Computed values

crystal	space group	case	theory	remark	result
otherwise clean Ge(001)-2×1	-	reaction GeH3* → GeH2* + H* (decomposition of an adsorbed fragment; the group's H moves to a surface Ge atom that is three or more bonds from its site) at the two atoms of one dimer (Ge-GeH3 and Ge-H), 2.56 nm² cell	RPBE//r2SCAN+rVV10	not checked against measurements	reaction energy 0.71 eV; reaction energy (to the product, at the best site found) -0.15 eV
AlI3 adsorbed on Al/Sc-terminated Al3Sc(111) precovered with 2.5 Me-amd per nm²	-	2.03 nm² cell, Me-amd: N,N'-dimethylacetamidinate	rev-vdW-DF2	this method missed its lab check on clean surfaces; an adsorbed state may be short-lived; it may split as it lands; the clean surface's cell may differ in width	change in adsorption energy from the clean surface (positive if weaker) 0.48 eV
gas-phase conversion of Ni(CH2CHCH2)2 to Ni(CH2CHCH2)(CH3S) via protonolysis by CH3SH with release of CH3CHCH2	-	-	transition-state theory with Eckart tunneling on PBE0-D3(BJ)//ωB97X-D3(BJ)	the same calculation in ωB97M-V missed its lab check on rates	log10 of the rate constant in cm³ molecule⁻¹ s⁻¹ (100 °C, high-pressure limit) -16.5; log10 of the rate constant in cm³ molecule⁻¹ s⁻¹ (200 °C, high-pressure limit) -16.0; log10 of the rate constant in cm³ molecule⁻¹ s⁻¹ (300 °C, high-pressure limit) -15.7; log10 of the rate constant in cm³ molecule⁻¹ s⁻¹ (400 °C, high-pressure limit) -15.5
Ga at the Σ3 (112)[1-10] symmetric tilt grain boundary in fcc Al	-	one solute atom per 0.78 nm²	r2SCAN meta-GGA	only its sign was checked against measurements	Rice-Wang change in the work of separation per solute atom (negative if embrittling) (solute at its most stable site on either fracture surface) -0.27 eV; change in the work of separation per area (solute at its most stable site on either fracture surface) -0.06 J/m²
thermal ALD of RuAl on Al/Ru-terminated RuAl(110) from Ru(C6H6)(chd), then Al(CH3CH(CH2)CH3)3	-	doses: 10 Pa for 2 s then 100 Pa for 10 s, with 5 s purges, chd: 1,3-cyclohexadiene	a mean-field microkinetic model on RPBE//rev-vdW-DF2 (worse than guessing on published processes)	this model missed its lab check; the model has no sink for the precursor's carbon, so any that stays limits growth; no growth of RuAl; that may be false, as this functional puts deposition too far uphill	net Al growth per cycle (100 °C) 0.00 atoms/nm²; net Ru growth per cycle (100 °C) 0.00 atoms/nm²
monoclinic HfO2	P21/c, No. 14	C_O-W_Hf, charge -1, spin 1/2, on the O site with 4 Hf at a mean 2.20 Å, about C1 symmetry, nucleus: O with 1 W at 2.14 Å and 3 Hf at 2.15 to 2.29 Å, 2.14 Å from the atom with the most spin	r2SCAN on HSE06 geometries	-	quadrupole coupling eQVzz/h of ¹⁷O -1.57 MHz; net spin on the atom (in its Voronoi cell) 0.030 electrons
amorphous Ga2O3	-	O atom (bonded to 3 Ga; 3.93 Å from the defect) at interstitial H (charge -1; as a hydroxyl; nearest metals Ga at 2.4 Å, Ga at 2.5 Å, Ga at 2.8 Å, Ga at 3.0 Å and Ga at 3.0 Å)	LAK on r2SCAN geometries	such values missed their lab check; a learned potential made the glass; metals trap two of the electrons; includes a lasting rearrangement of the glass	quadrupole coupling C_Q of ¹⁷O 4.65 MHz
amorphous In-Ga-Zn oxide (In:Ga:Zn = 1:2:1)	-	O atom (bonded to 1 In and 2 Ga; 3.99 Å from the defect) at interstitial H (charge -1; as a hydroxyl; nearest metals Zn at 2.5 Å, Ga at 2.5 Å, Ga at 2.6 Å, Zn at 2.9 Å and Ga at 3.1 Å)	r2SCAN meta-GGA	not checked against measurements; a learned potential made the glass; it may ionize in a larger cell; metals trap two of the electrons, and in HSE06 such forms are almost never as stable as charge +1; includes a lasting rearrangement of the glass; without the cell's charged background, about 0.2 eV higher per unit of positive charge; with the core hole its sign may differ	initial-state O 1s binding-energy shift (relative to its element's mean in the defect-free film) -0.13 eV; initial-state O 1s binding-energy shift (relative to the same atom without the defect) -0.41 eV
NH2/H-terminated Si(100)-(2×1) (one of each per dimer, all NH2 on the same side of the dimer row)	-	band of the rock of CH3 bonded to Si (mixed with the antisymmetric Si-C stretch of CH3 bonded to Si; the 2nd highest in wavenumber of 3 such; 2 modes per cell) at the reacting site after the step N-H* + SiMe3(NMe2) → N-SiMe3* + HNMe2, 1.2 nm² surface cell	DFT (PBEsol)	not checked against measurements; the product may have lower forms	infrared intensity (per cell, field normal to the surface) 5.2 km/mol
reaction Si3H8* + F* → SiH3SiH2SiH2* + HF* on Si-terminated MnP-type RhSi(011) (axes b < a < c) precovered with 10.1 F per nm²	-	supercell area of 1.58 nm²	RPBE//rev-vdW-DF2	the layer has a lower arrangement that the search missed; the surface itself rearranges; the layer rearranges into a lower form than its reference; may include a further rebuilding of the surface; only an estimate, as no saddle converged; it binds differently on the clean surface; the clean surface's value is doubtful	energy of the transition state less that on the clean surface, both relative to the gas 1.67 eV
extra H atom placed interstitially in amorphous In-Ga-Sn-Zn oxide with In:Ga:Sn:Zn = 2:1:1:2	-	mean over samples	DD-PBE0 + transition-state theory with r2SCAN prefactors	a learned potential made the glass; the activation energy is too high, to judge by measurements on In-Ga-Zn oxides	log10 of the defect's diffusivity in cm²/s (at 100 °C, Fermi level at the conduction band minimum, with trapping at charge -1) -18.8; log10 of the defect's diffusivity in cm²/s (at 200 °C, Fermi level at the conduction band minimum, with trapping at charge -1) -15.0; log10 of the defect's diffusivity in cm²/s (at 300 °C, Fermi level at the conduction band minimum, with trapping at charge -1) -12.6; log10 of the defect's diffusivity in cm²/s (at 400 °C, Fermi level at the conduction band minimum, with trapping at charge -1) -10.9
a-In-Ga-O (cation ratio In:Ga = 2:1)	-	O atom (bonded to 2 In and 1 Ga; 3.86 Å from the defect) at an O vacancy holding two H (charge 0; as two H on metals; the missing O was bonded to 1 In and 2 Ga; nearest metals Ga at 2.0 Å, Ga at 2.1 Å, In at 2.4 Å, In at 2.9 Å and Ga at 3.6 Å)	r2SCAN meta-GGA	not checked against measurements; a learned potential made the glass; with the core hole its sign may differ	initial-state O 1s binding-energy shift (relative to its element's mean in the defect-free film) -0.23 eV; initial-state O 1s binding-energy shift (relative to the same atom without the defect) -0.02 eV
4H-SiC	P63mc	Nb on Si's site, 4H polytype, charge -1, spin 1, on the quasi-cubic site of Si, about C3v symmetry, nucleus: Si with 4 C at 1.88 to 1.90 Å, 4.52 Å from the atom with the most spin, mean of 3 alike	r2SCAN on HSE06 geometries	-	net spin on the atom (in its Voronoi cell) 0.002 electrons
gaseous AlH	-	name: aluminium monohydride	binary-encounter-Bethe (BEB) theory on G0W0 levels//ωB97X-D3(BJ)	not checked against measurements	electron energy at the peak of the ionization cross section 42 eV
clean Si0.5Ge0.5(001)-(2×1) surface	-	band of the Si-C stretch of CH3 bonded to Si (mixed with the wag of SiH2 bonded to C and Si; one mode per cell) at the reacting site after the step SiH3CH3(g) → SiH2CH3* + H* (at the two atoms of one dimer (bare Si and bare Si)), 2.5 nm² surface cell	r2SCAN+rVV10	not checked against measurements; the product may have lower forms	infrared intensity (per cell, field normal to the surface) 17 km/mol
gaseous SbH(tBu)2	-	name: bis(tert-butyl)hydridoantimony	ωB97M-V without VV10//ωB97X-D3(BJ)	-	dipole moment 0.93 D
cubic diamond (C)	-	point defect Pt_C, charge +2, atom: C with 3 C at 1.50 to 1.51 Å and 1 Pt at 1.85 Å, 1.9 Å from the defect	PBEsol ΔSCF on r2SCAN geometries	such values missed their lab check; one k-point can split like atoms by about 0.3 eV; less sure, as charge may have moved towards the hole	core-level C 1s binding-energy shift (relative to the perfect crystal) 1.69 eV
Q³ α-cristobalite SiO2(101) surface (4.9 SiOH nm⁻²)	-	gain peak (mostly the antisymmetric C-H stretch of CH3 bonded to N) in the infrared difference spectrum (after less before, reacting groups only, field normal to the surface, 20 cm-1 line width) of the step Ge-O-H* + Hf(NMe2)4 → Ge-O-Hf(NMe2)3* + HNMe2 (earlier: GeCl4 binds at O-H and loses Cl as HCl, then H2O replaces the grafted group's Cl with OH, releasing HCl (three times)), 1.6 nm² surface cell	r2SCAN+rVV10	such values missed their lab check in r2SCAN+rVV10; the product may have lower forms	harmonic wavenumber 2978 cm-1
manganese adatom on niobium (100)	-	-	RPBE	the same calculation in r2SCAN+rVV10 missed its lab check on barriers; functionals disagree on its spin	hopping diffusion barrier in the easiest direction 0.933 eV
O_i near the a-HfO2/a-InGa3Zn2O8 interface	-	0.4 Å into the amorphous InGa3Zn2O8 from interface 2, bonded to 1 Ga + 1 Hf + 1 O at charge 0, bonded to 1 Ga + 2 Hf + 1 Zn at charge -2	TASK	one site in one model; a metastable level in HSE06; the same calculation in HSE06 missed its lab check	transition level above valence band of amorphous InGa3Zn2O8 (0/-1) 1.10 eV
bare Ir(111)	-	ordered monolayer of the amine C8H19N (R-NH2 → RNH2*, R = octyl), 5.24 molecules per nm², 1 per cell	r2SCAN+rVV10 on rev-vdW-DF2 geometries	this kind of calculation missed its lab check; such changes were mostly too negative	change in work function on coating -3.72 eV
theta-Al2O3	C2/m	vacancy of Al next to interstitial H, charge -1, spin 1/2, on the Al site with 4 O at a mean 1.77 Å, about Cs symmetry, nucleus: Al with 6 O at 1.87 to 1.97 Å, part of the defect, 3.56 Å from the atom with the most spin	HSE06 hybrid DFT	the isotropic part lacks core polarization	isotropic ²⁷Al hyperfine coupling a -0.53 MHz; axial ²⁷Al hyperfine coupling b (A∥ = a + 2b) 0.43 MHz
wurtzite GaN	P63mc, No. 186	Be_Ga-P_N, lowest-energy configuration for each charge state	r2SCAN meta-GGA	not checked against measurements	lowest principal value of the elastic dipole (positive if it expands the crystal) (charge 0) 5.6 eV; middle principal value of the elastic dipole (positive if it expands the crystal) (charge 0) 7.7 eV; highest principal value of the elastic dipole (positive if it expands the crystal) (charge 0) 9.0 eV
cubic HfC	Fm-3m, No. 225	vacancy-assisted Ni migration, substitutional on the C site, paired with a C vacancy, chemical potentials limited by the elemental phases or spontaneous vacancy formation, competing compounds neglected	optB86b-vdW on r2SCAN geometries	the same calculation in r2SCAN missed its lab check; diffusion in real samples may be far faster	activation energy of diffusion with equilibrium vacancies (Hf-rich) 2.97 eV; activation energy of diffusion with equilibrium vacancies (C-rich) 4.39 eV